Calculated properties

1. MgO (Fm-3m): r2SCAN meta-GGA formation energy -3.0 eV per atom [observed: formation enthalpy = -601.7 kJ/mol, or -3.1181 eV/atom (298 K, coarse-crystalline)]
2. cesium silver chloride Cs₅Ag₃Cl₄ (No. 164), no spin: vdW-DF3-opt2 formation energy -1.4 eV per atom
3. CFLa₂ (No. 164): GGA-PBEsol formation energy -1.4 eV per atom
4. KCuS (P21/m): HSE06 hybrid DFT formation energy -0.9 eV per atom
5. intermetallic Li₃CuAl₅ (No. 164): r2SCAN meta-GGA formation energy -0.1 eV per atom
6. CsRbCa2F6 (Fm-3m): r2SCAN+rVV10 formation energy -3.8 eV per atom
7. Cl₃GeNa (No. 161): r2SCAN meta-GGA formation energy -1.4 eV per atom
8. Ge₃Li₂N₄O (No. 8): r2SCAN+rVV10 formation energy -0.8 eV per atom
9. O₄Ra₂Si (No. 62): r2SCAN meta-GGA formation energy -3.2 eV per atom
10. intermetallic Pd₄Be₃ (No. 139): r2SCAN meta-GGA formation energy -0.6 eV per atom
11. intermetallic Th₃Ir (No. 121): r2SCAN meta-GGA formation energy -0.5 eV per atom
12. mercury indium selenide HgIn₂Se₂ (No. 194): r2SCAN+rVV10 formation energy -0.5 eV per atom
13. TlZn2(BO3)Br2 (R3): r2SCAN meta-GGA formation energy -1.7 eV per atom
14. AsCdScSe (No. 156): r2SCAN meta-GGA formation energy -1.1 eV per atom
15. CsTlSeS2 (Cc): r2SCAN+rVV10 formation energy -0.6 eV per atom
16. Na2TiO3 (C2/c): r2SCAN+rVV10 formation energy -2.6 eV per atom [observed: Na2TiO3 (phase not stated): formation enthalpy = -1576.1 kJ/mol (298 K)]
17. CsNbO₈P₂ (No. 12): r2SCAN meta-GGA formation energy -2.6 eV per atom
18. Cs4BaI6 (C2/m): r2SCAN+rVV10 formation energy -1.8 eV per atom
19. lithium strontium lanthanum selenide LiSrLaSe₃ (No. 44): r2SCAN+rVV10 formation energy -2.1 eV per atom
20. rubidium beryllium arsenide RbBeAs (No. 194): r2SCAN+rVV10 formation energy -0.5 eV per atom
21. sodium niobium sulfide Na₃NbS₄ (No. 217): r2SCAN meta-GGA formation energy -1.3 eV per atom
22. scheelite-type LuO₄V (No. 88): GGA-PBEsol formation energy -3.0 eV per atom
23. HInSSi (No. 164): r2SCAN+rVV10 formation energy -0.3 eV per atom
24. copper scandium telluride CuScTe₂ (No. 9): HSE06 hybrid DFT formation energy -0.9 eV per atom
25. calcium tin sulfide Ca₃SnS₄ (No. 47): HSE06 hybrid DFT formation energy -1.8 eV per atom
26. Be4WO7 (F-43m): HSE06 hybrid DFT formation energy -2.6 eV per atom
27. intermetallic YCu₄Zn (No. 187): GGA-PBE formation energy -0.2 eV per atom
28. intermetallic BaBePb₃ (No. 221): r2SCAN meta-GGA formation energy -0.1 eV per atom
29. zinc-blende ClCu: HSE06 hybrid DFT formation energy -0.7 eV per atom [observed: formation enthalpy = -137.2 kJ/mol]
30. Ca2Yb2Sb2Te (P212121): r2SCAN+rVV10 formation energy -1.4 eV per atom
31. Ba₂O₇Si₂Zn (No. 15): r2SCAN+rVV10 formation energy -3.0 eV per atom
32. intermetallic Os₂VGa (No. 139): r2SCAN meta-GGA formation energy -0.3 eV per atom